- ordered Si0.5Ge0.5O2 (space group Pnc2): DFT (LDA) calculated energy band gap 3.32 eV
- CaYC4 (space group Cmmm), [001] axis strained uniaxially by +1%: hybrid DFT (HSE06) calculated energy band gap 0.00 eV
- CuPt-ordered GaAs0.5Sb0.5, -1.5% isotropic strain within the (0001) plane: DFT (r2SCAN) calculated energy band gap 0.00 eV [measured: unstrained GaAs0.5Sb0.5 (alloy, F-43m): band gap = 0.81 eV]
- ordered GaAs0.4Sb0.6 (space group R-3m), cell parameters taken from In5As2Sb3: HSE12 calculated energy band gap 0.00 eV
- CdAg (space group R-3m): HISS calculated energy band gap 0.00 eV [measured: CdAg (Pm-3m): band gap = 0 eV (metallic, no gap)]
- La3LuO6 (space group P3m1), pressure: 10 GPa: r²SCAN+SOC calculated energy band gap 4.23 eV
- Ni2AgAl3 (space group Cmmm): GAM calculated energy band gap 0.00 eV
- Hg3Zn5S5Se3 (space group P3m1), -1.2% isotropic strain within the (0001) plane: hybrid DFT (HSE06) calculated energy band gap 0.67 eV